fluorite-type CoSi₂ [Fm-3m] (uniaxial strain ∥ [111]: -3%, transverse dimensions constant) was studied in r2SCAN, where its ρ0λ within the basal plane equals 9.219 10⁻¹⁶ Ω m², its bulk resistivity × MFP, c direction equals 9.082 10⁻¹⁶ Ω m², its elastic strain energy equals 12.81 meV/atom and its uniaxial tensile stress (negative in compression) equals -11.20 GPa.